Cd₄SeTe₅Zn₂ [Cm, #8]
functional: evGW0@r2SCAN
calculated electronic band gap: 1.71 eV

Cu₂LuO₂S₂Sc [P4mm, #99]
functional: rSCAN
remark: doubtful: it includes the strain energy of another functional's geometry
formation energy per atom: -2.15 eV atom⁻¹

CdGeO₆Te [P312, #149]
functional: BEEF-vdW
volume: 12.7 Å³/atom

La4SnSe2S [I4/mmm]
functional: PET-OMat-S (machine-learned potential)
formation energy per atom: -1.72 eV atom⁻¹

C₆GeSi₅ [P31m, #157]
functional: HSE06
calculated electronic band gap: 3.23 eV

NaLi2Se9 [Imm2]
functional: PBEsol+D3(BJ)
remark: doubtful: it includes the strain energy of another functional's geometry
formation energy per atom: -0.34 eV atom⁻¹

ordered K₀.₂₅Rb₀.₇₅SrBi [I4mm, #107]
functional: r²SCAN
remark: without LO-TO splitting
maximum zone-center phonon frequency (no LO-TO splitting): 145 cm^-1

ordered RhClI₁.₅Br₀.₅ [P1, #1]
functional: rVV10
volume: 29.0 Å³/atom

Se₂SmTl [R3̄m, #166]
functional: r²SCAN
volume: 30.4 Å³/atom

CdGaSc₂ [Fm3̄m, #225]
functional: PBEsol
min. optical phonon freq. at Γ (imag. as negative): 131.2 cm^-1

FLaS [P4/nmm, #129]
functional: r²SCAN
a: 4.049 Å
c lattice constant: 6.965 Å
volumetric mass density: 5.524 g cm⁻³
average nearest-neighbor distance: 2.700 Å
measured: a = 4.02, c = 6.99 Å (PbClF type), density = 5.54 g/cm³ (tetragonal PbFCl type, X-ray density)

LuO₈Si₂Ta [I4̄, #82]
functional: WC
calculated smallest direct gap: 3.476 eV

Sc5Nb2O12 [C2/m], -1.5% biaxial strain in the (100) plane, other dimensions held
functional: r²SCAN
remark: without LO-TO splitting
maximum zone-center phonon frequency (no LO-TO splitting): 817 cm^-1

AuHg₂InTe₄ [I4̄2m, #121], constrained to the AgHg₂InTe₄ lattice
functional: r²SCAN
calculated electronic band gap: 0.00 eV

MoSi₈TiW₂ [Pmmm, #47]
functional: LDA
electronic density of states near the Fermi level (within about 0.4 eV): 0.253 states/eV per atom

SnSi4Ge2C3 [Cm]
functional: r²SCAN
average distance between Ge and its 4 nearest neighbours: 2.343 Å
average distance between C and its 4 nearest neighbours: 2.033 Å